Relaxed structures from a DFT study of As on In's site near the interface of HfO2 on In-terminated InAs(001)

They can include metastable forms and reference structures, such as a clean host or a free molecule. Learned potentials proposed many of the starting structures, and made any amorphous part.

A periodic cell (As41H2Hf42In47O95), relaxed in r2SCAN:
227
Lattice="12.2171 0 0 0 12.2171 0 -0.5656 0.4822 28.2393" pbc="T T T"
O 0.872 0.706 0.035
In 12.029 2.723 0.237
In 5.882 3.248 0.208
In 8.579 6.9 0.405
In 9.268 11.884 0.444
In 2.841 0.083 0.748
In 2.701 6.518 0.793
As 10.623 7.948 1.622
As 7.357 4.9 1.701
As 10.365 1.595 1.848
As 1.176 4.577 1.763
As 7.334 10.781 1.784
As 4.564 1.653 1.922
As 4.502 8.019 1.871
As 1.284 10.658 2.043
In 8.887 3.325 3.235
As 11.985 6.238 3.224
In 9.013 9.287 3.243
In 2.912 3.213 3.263
In 5.994 0.122 3.444
In 11.997 0.12 3.375
In 5.888 6.333 3.368
In 2.887 9.263 3.534
As 1.37 1.685 4.813
As 10.539 4.782 4.765
As 7.485 7.825 4.85
As 7.487 1.756 4.883
As 4.345 4.78 4.853
As 1.275 7.67 4.917
As 10.438 10.835 4.878
As 4.439 10.849 4.977
In 12.087 3.231 6.33
In 2.863 0.183 6.404
In 8.977 0.183 6.414
In 5.894 3.253 6.369
In 9.001 6.298 6.351
In 12.013 9.314 6.373
In 2.848 6.246 6.462
In 5.985 9.322 6.45
As 4.359 1.743 7.922
As 10.557 1.706 7.877
As 7.44 4.788 7.877
As 4.415 7.788 7.93
As 10.506 7.788 7.923
As 1.368 10.812 7.896
As 1.291 4.756 7.978
As 7.496 10.855 7.987
In 9.006 3.256 9.341
In 5.872 0.17 9.405
In -0.178 12.327 9.392
In 2.839 3.245 9.485
In 5.922 6.286 9.471
In 12.009 6.321 9.519
In 2.893 9.302 9.466
In 9.009 9.27 9.51
As 7.463 1.728 10.81
As 1.28 1.673 10.929
As 4.322 4.838 11.011
As 10.412 4.801 10.975
As 10.659 10.718 10.987
As 4.433 10.816 10.98
As 1.343 7.842 11.063
As 7.426 7.781 11.056
In 8.945 12.264 12.19
In 5.997 3.311 12.326
In 11.927 3.203 12.399
In 2.834 12.355 12.389
In 8.928 6.278 12.627
In 5.968 9.355 12.619
In 2.801 6.333 12.657
In -0.015 9.364 12.781
As 4.506 1.676 13.679
As 10.218 1.694 13.736
As 1.247 4.592 14.032
As 7.744 10.798 13.954
As 7.34 4.696 14.144
As 10.581 7.662 14.185
As 4.296 7.963 14.185
As 1.512 11.074 14.252
In 6.013 12.354 15.121
In 3.095 3.163 15.245
In 11.808 0.436 15.318
In 8.52 2.726 15.505
In 11.523 5.544 15.521
In 5.595 6.106 15.499
In 9.419 9.412 15.761
In 3.227 9.733 15.949
O 11.064 10.801 16.043
O 10.07 4.14 16.132
O 3.912 4.917 16.064
O 5.151 10.815 16.223
O 6.686 1.703 16.445
O 2.724 1.705 16.616
O -0.148 2.01 16.784
H 8.164 9.322 16.941
O 9.422 1.697 17.188
O 1.558 9.258 17.309
O 10.87 8.364 17.565
O 11.78 5.376 17.692
O 5.606 6.348 17.652
O 8.418 6.542 17.655
Hf -0.27 10.125 17.738
Hf 10.702 3.227 17.831
O 4.12 9.06 17.812
Hf 1.447 1.698 18.027
Hf 3.855 5.304 18.071
Hf 5.672 10.372 18.179
Hf 5.832 1.826 18.274
O 4.689 3.373 18.298
O 0.776 11.947 18.285
O 2.268 3.927 18.547
Hf 10.224 6.723 18.5
O 7.52 11.405 18.527
O 4.896 12.296 18.489
O 10.107 10.898 18.614
O 2.28 6.549 18.696
Hf 9.071 0.5 18.803
Hf 7.066 6.812 19.002
O 6.895 8.89 19.01
Hf 2.566 8.682 19.083
O 0.1 3.093 19.206
O 9.738 4.601 19.152
O 7.546 2.037 19.268
Hf 0.754 5.165 19.442
O 10.019 2.129 19.646
O 2.59 1.302 19.68
O 0.45 9.617 19.675
Hf 8.627 9.965 19.724
O 2.884 10.602 19.747
O 9.012 7.783 19.861
O 4.35 5.127 20.048
O 11.743 6.871 19.97
O 7.22 5.079 20.076
Hf 3.462 3.231 20.23
O 4.324 7.92 20.181
O 5.32 10.465 20.241
Hf 8.456 3.511 20.323
O 5.04 1.908 20.419
Hf 1.207 11.501 20.408
Hf 4.222 12.138 20.455
O 11.716 12.528 20.57
O 8.984 11.856 20.746
O 2.128 4.916 20.989
Hf 11.524 2.381 21.107
O 1.825 7.864 21.113
O 10.209 9.54 21.235
Hf -0.073 8.419 21.27
O -0.306 4.547 21.387
Hf 3.448 6.519 21.414
O 6.864 7.311 21.47
Hf 5.599 8.913 21.493
O 7.659 9.773 21.694
O 1.216 2.528 21.823
O 2.632 12.174 21.825
O 5.791 12.358 21.894
O 9.71 3.241 21.99
O 6.96 3.296 22.029
O 8.865 5.858 22.039
Hf 8.862 7.962 22.012
Hf 10.555 11.516 22.084
O 0.387 10.455 22.165
O 3.716 2.928 22.273
Hf 6.888 5.313 22.334
O 4.983 5.621 22.513
Hf 5.495 1.974 22.589
O 10.843 7.449 22.648
O 11.171 1.17 22.709
Hf 10.547 5.103 22.808
O 4.205 8.071 22.77
Hf 1.402 4.474 22.883
Hf 7.138 11.417 23.148
Hf 2.304 1.46 23.22
O 5.57 10.115 23.227
O 2.716 5.89 23.318
O 9.021 12.262 23.415
O 0.071 5.644 23.833
Hf 9.821 1.953 23.98
O 8.589 8.064 23.972
O 10.824 10.619 24.039
O 4.072 1.06 24.085
O 6.684 1.071 24.079
O 11.086 3.517 24.123
O 1.002 0.421 24.341
O 1.871 3.168 24.315
O 6.843 5.354 24.346
Hf 4.513 6.146 24.431
Hf 0.709 10.587 24.369
Hf 4.248 9.261 24.55
O 9.814 5.743 24.677
O 0.374 8.582 24.697
O 2.727 10.582 24.703
Hf 10.58 7.831 24.806
O 8.371 3.037 24.878
O 5.748 7.821 25.049
O 7.741 10.541 24.953
O 3.183 7.653 25.271
O 4.124 4.537 25.42
O 10.624 0.954 25.523
Hf 9.594 11.21 25.645
Hf 11.57 4.811 25.715
Hf 7.457 8.591 25.712
Hf 6.989 1.833 25.938
Hf 8.243 4.882 25.886
O 9.695 9.14 26.04
O 5.032 10.447 26.04
Hf 3.902 12.261 25.985
Hf 1.339 7.369 26.108
O 1.358 5.337 26.185
Hf 0.331 0.993 26.286
Hf 2.524 3.664 26.29
O 11.514 6.821 26.253
O 0.202 11.101 26.315
O 2.413 1.445 26.479
O 8.201 0.499 26.636
O 0.252 3.116 26.563
O 8.08 6.769 26.607
O 5.264 1.271 26.685
O 6.895 3.648 26.963
O 10.015 4.337 26.959
H 2.853 6.698 27.444
O 6.884 8.912 27.644
O 10.067 11.189 27.66
O 0.988 8.445 27.753
O 3.475 11.486 27.84
O 3.358 4.062 27.99
In -0.442 10.004 28.169
In 5.146 10.108 28.208

A periodic cell (As41H2Hf42In47O95, charge +1, net moment 1 μB), relaxed in r2SCAN:
227
Lattice="12.2171 0 0 0 12.2171 0 -0.5656 0.4822 28.2393" pbc="T T T"
O 0.82 0.702 0.012
In 11.923 2.697 0.208
In 5.903 3.268 0.213
In 8.619 6.885 0.408
In 9.242 11.824 0.452
In 3.124 5.808 0.618
In 2.817 0.107 0.692
As 7.394 4.893 1.713
As 4.491 7.779 1.748
As 10.683 7.937 1.675
As 1.153 4.511 1.778
As 7.313 10.702 1.778
As 10.332 1.535 1.858
As 4.539 1.67 1.88
As 1.296 10.671 2.021
In 8.877 3.278 3.227
As 11.965 6.205 3.207
In 2.884 3.148 3.328
In 2.88 9.109 3.339
In 8.987 9.244 3.282
In 5.968 0.084 3.388
In 11.991 0.091 3.373
In 5.933 6.325 3.388
As 10.545 4.757 4.747
As 1.352 1.624 4.842
As 4.362 4.744 4.832
As 1.22 7.596 4.81
As 7.454 1.713 4.86
As 7.489 7.795 4.896
As 4.386 10.745 4.857
As 10.418 10.817 4.867
In 12.087 3.196 6.345
In 11.961 9.263 6.337
In 8.944 0.154 6.406
In 5.877 3.205 6.37
In 2.818 6.169 6.414
In 8.998 6.258 6.377
In 5.941 9.31 6.423
In 2.869 12.298 6.364
As 4.339 1.673 7.889
As 10.529 1.676 7.861
As 7.427 4.739 7.87
As 10.504 7.748 7.928
As 4.364 7.757 7.876
As 1.351 10.738 7.855
As 1.28 4.727 7.977
As 7.466 10.821 7.968
In 8.997 3.226 9.353
In 5.89 6.263 9.434
In -0.188 12.281 9.357
In 5.864 12.359 9.405
In 2.839 3.196 9.466
In 12.01 6.296 9.534
In 8.99 9.246 9.499
In 2.877 9.261 9.46
As 7.453 1.697 10.811
As 1.267 1.633 10.9
As 4.311 4.808 10.986
As 10.406 4.777 10.974
As 7.402 7.754 11.028
As 10.647 10.693 10.969
As 4.418 10.786 10.963
As 1.337 7.819 11.069
In 8.94 12.238 12.193
In 5.99 3.294 12.318
In 11.926 3.171 12.389
In 2.828 12.333 12.379
In 8.913 6.264 12.617
In 5.962 9.338 12.61
In 2.801 6.307 12.654
In -0.023 9.353 12.781
As 4.497 1.66 13.669
As 10.216 1.674 13.733
As 1.246 4.566 14.021
As 7.74 10.772 13.954
As 7.335 4.68 14.135
As 10.572 7.65 14.176
As 4.292 7.949 14.178
As 1.508 11.063 14.25
In 6.019 12.349 15.113
In 3.103 3.158 15.246
In 11.813 0.437 15.325
In 8.53 2.722 15.505
In 11.529 5.536 15.515
In 5.599 6.1 15.493
In 9.44 9.396 15.78
In 3.235 9.731 15.951
O 11.074 10.8 16.048
O 10.076 4.138 16.133
O 3.915 4.914 16.066
O 5.154 10.819 16.225
O 6.692 1.702 16.438
O 2.746 1.711 16.631
O -0.134 2.016 16.789
H 8.172 9.333 16.947
O 9.435 1.702 17.19
O 1.569 9.267 17.317
O 5.619 6.352 17.646
O 10.88 8.373 17.563
O 11.791 5.378 17.691
O 8.433 6.551 17.653
Hf -0.256 10.135 17.746
Hf 10.715 3.234 17.835
O 4.129 9.07 17.818
Hf 1.461 1.706 18.033
Hf 3.867 5.314 18.071
Hf 5.682 10.381 18.18
Hf 5.844 1.833 18.27
O 4.704 3.384 18.307
O 0.792 11.956 18.291
Hf 10.238 6.729 18.5
O 7.532 11.412 18.527
O 4.906 12.306 18.495
O 2.284 3.935 18.555
O 10.121 10.907 18.621
O 2.293 6.557 18.703
Hf 9.082 0.509 18.805
Hf 7.078 6.819 18.997
O 6.902 8.896 19.015
Hf 2.577 8.694 19.09
O 0.114 3.103 19.216
O 9.75 4.61 19.156
O 7.557 2.049 19.266
Hf 0.77 5.178 19.446
O 2.592 1.313 19.698
O 10.029 2.139 19.652
O 0.464 9.631 19.684
Hf 8.637 9.973 19.725
O 2.898 10.612 19.765
O 9.024 7.789 19.862
O 11.759 6.884 19.969
O 4.364 5.143 20.052
O 7.23 5.086 20.08
Hf 3.484 3.247 20.23
O 4.333 7.931 20.184
O 5.337 10.479 20.245
Hf 8.469 3.52 20.325
O 5.053 1.919 20.426
Hf 1.222 11.522 20.412
Hf 4.239 12.15 20.461
O 11.727 12.547 20.572
O 8.989 11.863 20.748
O 2.14 4.921 20.998
Hf 11.537 2.392 21.113
O 1.836 7.872 21.124
O 10.222 9.548 21.243
Hf -0.062 8.428 21.273
O -0.294 4.565 21.399
Hf 3.46 6.529 21.418
O 6.875 7.315 21.468
Hf 5.615 8.922 21.49
O 7.673 9.778 21.697
O 2.651 12.194 21.843
O 1.218 2.55 21.863
O 5.804 12.371 21.904
O 9.725 3.248 22.001
O 6.977 3.303 22.036
O 8.874 5.858 22.047
Hf 8.872 7.965 22.008
Hf 10.562 11.531 22.081
O 0.4 10.483 22.168
O 3.733 2.938 22.283
Hf 6.895 5.323 22.328
O 4.991 5.627 22.529
Hf 5.516 1.986 22.599
O 10.85 7.445 22.645
O 11.189 1.179 22.718
Hf 10.561 5.115 22.819
O 4.229 8.074 22.773
Hf 1.41 4.488 22.894
Hf 7.155 11.423 23.145
Hf 2.34 1.482 23.221
O 5.584 10.126 23.225
O 2.729 5.893 23.327
O 9.026 12.287 23.408
O 0.089 5.658 23.857
Hf 9.825 1.974 23.967
O 8.592 8.066 23.971
O 10.829 10.653 24.036
O 4.09 1.087 24.121
O 6.694 1.076 24.094
O 11.103 3.531 24.142
O 6.858 5.365 24.35
O 1.041 0.467 24.353
O 1.905 3.208 24.368
Hf 4.513 6.18 24.436
Hf 0.72 10.619 24.351
Hf 4.252 9.285 24.544
O 9.823 5.749 24.69
O 0.362 8.62 24.659
O 2.738 10.615 24.714
Hf 10.585 7.847 24.798
O 8.379 3.041 24.896
O 7.758 10.554 24.953
O 5.749 7.837 25.068
O 3.172 7.688 25.221
O 10.618 0.987 25.531
O 4.134 4.577 25.481
Hf 11.584 4.843 25.733
Hf 7.474 8.605 25.712
Hf 9.612 11.222 25.651
Hf 7.004 1.83 25.95
Hf 8.238 4.896 25.871
O 9.697 9.149 26.03
Hf 3.917 12.274 26.01
Hf 1.324 7.455 26.118
O 5.043 10.457 26.054
Hf 0.328 1.051 26.254
Hf 2.528 3.714 26.302
O 1.37 5.375 26.266
O 11.517 6.849 26.253
O 0.179 11.174 26.275
O 2.443 1.507 26.561
O 0.269 3.158 26.595
O 8.098 6.774 26.613
O 8.214 0.492 26.654
O 5.279 1.287 26.718
O 6.887 3.661 26.964
O 10.027 4.34 26.978
H 2.928 6.986 27.303
O 0.994 8.596 27.631
O 6.931 8.906 27.662
O 10.059 11.137 27.683
O 3.479 11.48 27.851
O 3.346 4.356 28.076
In -0.355 10.081 28.113
In 5.114 10.031 28.201

A periodic cell (As41H2Hf42In47O95, charge +1, net moment 1 μB), relaxed in r2SCAN:
227
Lattice="12.2171 0 0 0 12.2171 0 -0.5656 0.4822 28.2393" pbc="T T T"
O 0.824 0.711 0.014
In 11.914 2.725 0.196
In 5.883 3.268 0.179
In 8.577 6.918 0.386
In 9.284 11.881 0.441
In 2.851 0.144 0.656
In 2.696 6.634 0.825
As 10.617 8.043 1.546
As 7.358 4.915 1.681
As 1.168 4.686 1.776
As 7.354 10.774 1.781
As 4.61 1.631 1.885
As 10.369 1.574 1.879
As 4.578 8.035 1.863
As 1.326 10.723 2.023
In 2.959 3.202 3.2
In 8.871 3.322 3.198
In 9.008 9.268 3.264
In 12.032 0.128 3.407
In 5.898 6.306 3.385
In 6.003 0.104 3.454
In 2.934 9.291 3.455
As 0.598 5.357 4.128
As 1.386 1.717 4.812
As 10.511 4.733 4.808
As 1.259 7.679 4.829
As 7.49 1.761 4.883
As 4.335 4.772 4.852
As 7.488 7.809 4.861
As 10.425 10.845 4.864
As 4.436 10.838 4.988
In 2.853 0.186 6.397
In 8.96 0.172 6.42
In 5.884 3.247 6.37
In 12.037 3.155 6.403
In 8.997 6.309 6.392
In 11.944 9.294 6.359
In 2.845 6.275 6.46
In 5.989 9.31 6.457
As 10.535 1.63 7.936
As 4.36 1.726 7.919
As 7.449 4.759 7.878
As 4.428 7.779 7.937
As 1.372 10.759 7.851
As 1.293 4.744 7.961
As 10.516 7.767 7.953
As 7.494 10.839 7.99
In 9.008 3.236 9.367
In -0.164 12.253 9.404
In 5.872 12.375 9.411
In 2.841 3.237 9.479
In -0.18 6.29 9.536
In 5.928 6.261 9.476
In 2.895 9.285 9.469
In 9.007 9.259 9.524
As 7.458 1.71 10.82
As 1.284 1.646 10.906
As 4.323 4.821 11.009
As 10.418 4.789 10.98
As 10.659 10.687 11.008
As 4.431 10.805 10.976
As 1.349 7.833 11.069
As 7.425 7.765 11.055
In 8.947 12.25 12.198
In 5.997 3.299 12.332
In 11.933 3.175 12.389
In 2.837 12.347 12.389
In 8.931 6.267 12.633
In 5.966 9.344 12.62
In 2.808 6.321 12.659
In -0.007 9.345 12.8
As 4.507 1.664 13.68
As 10.22 1.684 13.736
As 1.252 4.572 14.019
As 7.746 10.78 13.955
As 7.341 4.688 14.143
As 10.586 7.648 14.19
As 4.298 7.954 14.185
As 1.517 11.068 14.254
In 6.021 12.346 15.118
In 3.103 3.159 15.244
In 11.812 0.431 15.32
In 8.524 2.721 15.505
In 11.535 5.529 15.516
In 5.598 6.1 15.498
In 9.43 9.397 15.772
In 3.233 9.729 15.949
O 11.069 10.794 16.041
O 10.075 4.135 16.131
O 3.914 4.914 16.065
O 5.156 10.811 16.222
O 6.691 1.7 16.442
O 2.735 1.705 16.619
O -0.142 2.008 16.784
H 8.167 9.325 16.944
O 9.427 1.695 17.189
O 1.564 9.257 17.31
O 10.873 8.366 17.563
O 11.787 5.373 17.689
O 5.613 6.344 17.651
O 8.426 6.543 17.651
Hf -0.262 10.125 17.737
Hf 10.707 3.226 17.83
O 4.127 9.058 17.813
Hf 1.454 1.7 18.024
Hf 3.863 5.301 18.072
Hf 5.68 10.37 18.176
Hf 5.836 1.825 18.27
O 4.692 3.372 18.301
O 0.783 11.947 18.283
Hf 10.231 6.721 18.495
O 7.528 11.403 18.528
O 4.904 12.295 18.49
O 2.273 3.924 18.551
O 10.116 10.902 18.617
O 2.287 6.546 18.698
Hf 9.076 0.501 18.803
Hf 7.072 6.812 18.997
O 6.901 8.888 19.01
Hf 2.573 8.681 19.081
O 0.105 3.094 19.206
O 9.743 4.6 19.152
O 7.549 2.038 19.268
Hf 0.761 5.167 19.44
O 10.024 2.129 19.65
O 2.588 1.292 19.682
O 0.457 9.622 19.675
Hf 8.634 9.965 19.72
O 2.893 10.598 19.75
O 9.021 7.783 19.859
O 11.75 6.871 19.968
O 4.354 5.124 20.053
O 7.226 5.079 20.079
Hf 3.463 3.232 20.232
O 4.331 7.915 20.181
O 5.33 10.465 20.24
Hf 8.463 3.508 20.322
O 5.039 1.91 20.422
Hf 1.218 11.51 20.397
Hf 4.231 12.136 20.453
O 11.72 12.53 20.57
O 8.986 11.855 20.752
O 2.13 4.921 20.994
Hf 11.532 2.382 21.104
O 1.831 7.865 21.114
O 10.218 9.543 21.237
Hf -0.066 8.419 21.262
O -0.301 4.547 21.393
Hf 3.451 6.519 21.414
O 6.873 7.311 21.464
Hf 5.606 8.912 21.487
O 7.668 9.77 21.69
O 1.229 2.536 21.817
O 2.642 12.175 21.827
O 5.799 12.361 21.891
O 9.717 3.238 21.997
O 6.969 3.297 22.026
O 8.872 5.858 22.044
Hf 8.872 7.962 22.005
Hf 10.565 11.519 22.079
O 0.397 10.463 22.166
O 3.724 2.937 22.28
Hf 6.892 5.317 22.317
O 4.99 5.628 22.518
Hf 5.504 1.979 22.585
O 10.852 7.452 22.65
O 11.189 1.173 22.712
Hf 10.555 5.105 22.81
O 4.206 8.076 22.77
Hf 1.41 4.476 22.888
Hf 7.151 11.417 23.127
Hf 2.317 1.467 23.206
O 5.584 10.117 23.221
O 2.725 5.888 23.328
O 9.033 12.265 23.417
O 0.079 5.651 23.834
Hf 9.822 1.962 23.963
O 8.598 8.065 23.967
O 10.836 10.627 24.043
O 4.078 1.069 24.089
O 6.695 1.075 24.073
O 11.095 3.522 24.135
O 1.025 0.435 24.341
O 1.866 3.164 24.331
O 6.853 5.354 24.34
Hf 0.725 10.599 24.346
Hf 4.521 6.151 24.434
Hf 4.257 9.264 24.538
O 9.825 5.75 24.687
O 0.386 8.599 24.703
O 2.739 10.586 24.696
Hf 10.589 7.842 24.802
O 8.382 3.04 24.884
O 7.75 10.549 24.94
O 5.755 7.823 25.039
O 3.196 7.657 25.287
O 4.143 4.546 25.444
O 10.622 0.968 25.521
Hf 9.597 11.213 25.634
Hf 11.586 4.831 25.713
Hf 7.466 8.6 25.692
Hf 6.997 1.83 25.933
Hf 8.234 4.893 25.864
O 9.693 9.146 26.03
O 5.05 10.463 26.021
Hf 3.911 12.261 25.968
Hf 1.35 7.388 26.11
O 1.375 5.356 26.175
Hf 0.327 1.03 26.259
Hf 2.534 3.684 26.295
O 11.528 6.837 26.257
O 0.228 11.14 26.302
O 2.421 1.452 26.525
O 8.21 0.496 26.643
O 0.265 3.155 26.604
O 8.077 6.774 26.599
O 5.272 1.268 26.681
O 6.896 3.652 26.953
O 10.028 4.339 26.971
H 2.809 6.675 27.494
O 6.89 8.927 27.628
O 1.013 8.499 27.744
O 10.076 11.17 27.665
O 3.484 11.476 27.826
O 3.342 4.067 28.014
In -0.351 10.102 28.136
In 5.166 10.131 28.182

A periodic cell (As41H2Hf42In47O95, charge +2), relaxed in r2SCAN:
227
Lattice="12.2171 0 0 0 12.2171 0 -0.5656 0.4822 28.2393" pbc="T T T"
O 0.785 0.707 0.001
In 11.837 2.683 0.169
In 5.862 3.284 0.172
In 8.632 6.856 0.407
In 9.258 11.805 0.452
In 3.109 5.882 0.617
In 2.816 0.144 0.65
As 7.366 4.89 1.695
As 4.52 7.8 1.744
As 10.759 7.855 1.723
As 1.096 4.606 1.79
As 7.34 10.68 1.788
As 10.321 1.525 1.871
As 4.526 1.693 1.873
As 1.309 10.703 2.004
In 8.843 3.27 3.194
As 11.948 6.182 3.22
In 2.876 3.178 3.332
In 2.885 9.125 3.295
In 8.999 9.213 3.308
In 5.961 0.081 3.367
In 11.996 0.094 3.372
In 5.932 6.324 3.385
As 10.539 4.748 4.715
As 1.194 7.57 4.739
As 1.355 1.631 4.829
As 4.369 4.745 4.83
As 4.379 10.743 4.844
As 7.447 1.709 4.85
As 7.48 7.785 4.902
As 10.418 10.819 4.855
In -0.12 3.184 6.349
In 11.934 9.249 6.325
In 8.933 0.146 6.399
In 5.873 3.193 6.371
In 2.804 6.144 6.401
In 8.991 6.261 6.386
In 5.929 9.311 6.421
In 2.869 12.299 6.356
As 10.518 1.673 7.846
As 1.349 10.72 7.824
As 4.334 1.666 7.885
As 7.427 4.726 7.862
As 10.502 7.74 7.929
As 4.341 7.754 7.853
As 1.27 4.725 7.977
As 7.458 10.816 7.96
In 12.025 12.268 9.339
In 8.995 3.22 9.36
In 5.879 6.259 9.419
In 5.86 12.355 9.407
In 2.837 3.19 9.467
In 12.006 6.293 9.547
In 8.983 9.244 9.499
In 2.868 9.256 9.457
As 7.449 1.691 10.809
As 1.26 1.621 10.884
As 4.308 4.805 10.978
As 10.402 4.771 10.975
As 7.391 7.748 11.015
As 10.644 10.691 10.959
As 4.411 10.78 10.956
As 1.334 7.818 11.069
In 8.936 12.231 12.195
In 5.986 3.291 12.317
In 11.924 3.159 12.387
In 2.823 12.328 12.376
In 8.903 6.261 12.617
In 5.957 9.333 12.608
In 2.799 6.304 12.656
In -0.027 9.352 12.785
As 4.493 1.656 13.664
As 10.212 1.669 13.732
As 1.245 4.558 14.014
As 7.738 10.761 13.952
As 7.331 4.677 14.133
As 10.568 7.644 14.171
As 4.289 7.947 14.177
As 1.505 11.063 14.249
In 6.019 12.346 15.11
In 3.106 3.156 15.246
In 11.81 0.437 15.328
In 8.529 2.721 15.507
In 11.53 5.53 15.512
In 5.596 6.098 15.493
In 9.449 9.383 15.793
In 3.236 9.731 15.954
O 10.077 4.135 16.133
O 3.913 4.912 16.07
O 11.076 10.799 16.051
O 5.153 10.819 16.224
O 6.692 1.701 16.435
O 2.754 1.714 16.636
O -0.131 2.015 16.791
H 8.167 9.343 16.944
O 9.437 1.7 17.192
O 1.572 9.269 17.32
O 5.621 6.35 17.647
O 10.877 8.375 17.561
O 11.793 5.377 17.692
O 8.437 6.553 17.652
Hf -0.252 10.137 17.749
Hf 10.717 3.234 17.836
O 4.132 9.069 17.822
Hf 1.466 1.709 18.034
Hf 3.871 5.314 18.075
Hf 5.686 10.381 18.179
Hf 5.846 1.833 18.267
O 4.707 3.385 18.316
O 0.795 11.957 18.294
Hf 10.242 6.728 18.499
O 7.536 11.411 18.53
O 4.909 12.306 18.497
O 2.287 3.933 18.563
O 10.124 10.908 18.627
O 2.295 6.556 18.708
Hf 9.084 0.509 18.807
Hf 7.081 6.819 18.995
O 6.906 8.894 19.015
Hf 2.581 8.694 19.093
O 0.116 3.104 19.219
O 9.75 4.61 19.158
O 7.558 2.049 19.265
Hf 0.774 5.178 19.447
O 2.589 1.307 19.705
O 10.031 2.139 19.656
O 0.467 9.635 19.687
Hf 8.64 9.973 19.726
O 2.903 10.61 19.773
O 9.028 7.788 19.865
O 11.762 6.885 19.969
O 4.365 5.143 20.061
O 7.231 5.085 20.084
Hf 3.487 3.248 20.235
O 4.332 7.93 20.192
O 5.343 10.479 20.246
Hf 8.472 3.516 20.325
O 5.053 1.918 20.432
Hf 1.229 11.53 20.408
Hf 4.245 12.149 20.462
O 11.728 12.547 20.576
O 8.988 11.863 20.756
O 2.141 4.924 21.008
Hf 11.541 2.392 21.115
O 1.837 7.871 21.133
O 10.224 9.549 21.25
Hf -0.06 8.427 21.269
O -0.293 4.566 21.405
Hf 3.46 6.529 21.426
O 6.874 7.313 21.465
Hf 5.616 8.921 21.49
O 7.675 9.774 21.699
O 1.221 2.555 21.872
O 2.658 12.197 21.851
O 5.811 12.371 21.908
O 9.727 3.245 22.007
O 6.982 3.302 22.038
Hf 8.872 7.964 22.007
O 8.872 5.858 22.056
Hf 10.567 11.532 22.081
O 0.405 10.49 22.172
O 3.739 2.939 22.292
Hf 6.889 5.324 22.311
O 4.988 5.623 22.54
Hf 5.523 1.986 22.601
O 10.849 7.444 22.646
O 11.195 1.179 22.723
Hf 10.56 5.115 22.819
O 4.237 8.072 22.782
Hf 1.41 4.49 22.901
Hf 7.163 11.42 23.137
Hf 2.352 1.488 23.219
O 5.591 10.126 23.229
O 2.733 5.887 23.343
O 9.033 12.283 23.419
O 0.086 5.663 23.86
Hf 9.826 1.976 23.961
O 8.591 8.065 23.974
O 10.84 10.658 24.046
O 4.095 1.092 24.135
O 6.699 1.073 24.1
O 11.106 3.532 24.152
O 6.851 5.367 24.348
Hf 0.736 10.628 24.334
O 1.051 0.476 24.354
O 1.905 3.21 24.385
Hf 4.519 6.181 24.447
Hf 4.263 9.287 24.546
O 9.821 5.75 24.694
O 0.367 8.633 24.661
O 2.75 10.62 24.721
Hf 10.587 7.851 24.791
O 8.381 3.037 24.905
O 7.763 10.554 24.955
O 5.752 7.839 25.086
O 3.176 7.694 25.221
O 10.617 0.992 25.537
O 4.14 4.598 25.535
Hf 9.613 11.217 25.647
Hf 11.581 4.857 25.732
Hf 7.485 8.607 25.714
Hf 8.218 4.898 25.851
Hf 7.01 1.821 25.955
O 9.697 9.147 26.028
Hf 3.922 12.275 26.011
Hf 1.327 7.464 26.107
O 5.058 10.463 26.06
Hf 0.326 1.071 26.239
Hf 2.515 3.731 26.315
O 1.364 5.392 26.26
O 11.515 6.861 26.253
O 0.21 11.194 26.272
O 2.444 1.513 26.591
O 0.269 3.181 26.622
O 8.103 6.769 26.617
O 8.224 0.484 26.666
O 5.283 1.287 26.728
O 6.872 3.663 26.956
O 10.02 4.34 26.982
H 2.943 6.982 27.281
O 1.01 8.585 27.646
O 6.973 8.907 27.682
O 10.072 11.099 27.697
O 3.492 11.483 27.86
O 3.277 4.38 28.122
In -0.291 10.124 28.085
In 5.14 10.044 28.193
